Compound  Symmetry  Case  Theory  Remark  Isotropic part of the ¹¹⁵In hyperfine interaction [MHz]  ¹¹⁵In anisotropic HF coupling A_aniso (A∥ = A_iso + 2A_aniso) [MHz]
bixbyite indium oxide  Ia-3  Mo dopant on an In site neighboring F at an interstitial site, charge +1, spin 1/2, on the In site with 6 O at a mean 2.19 Å, about C1 symmetry, nucleus: In with 6 O at 2.12 to 2.25 Å, 3.37 Å from the atom with the most spin  DD-PBE0 on HSE06 geometries  the isotropic part lacks core polarization  102  2.43